{"compound": "Hf2ZrAgN", "space_group": "P4/mmm", "method": "PET-OMat-S (machine-learned potential)", "formation energy [eV atom⁻¹]": -0.77}
{"compound": "SrAlPdGe2", "space_group": "I-4m2", "method": "PET-MAD-S 1.6 (machine-learned potential)", "formation energy [eV atom⁻¹]": -0.62}
{"compound": "BaYZn4", "space_group": "Immm", "method": "rev-vdW-DF2", "formation energy [eV atom⁻¹]": -0.28}
{"compound": "YSc2Al2N5", "space_group": "Cm", "method": "LDA", "remark": "doubtful: it includes the strain energy of another functional's geometry", "formation energy [eV atom⁻¹]": -1.88}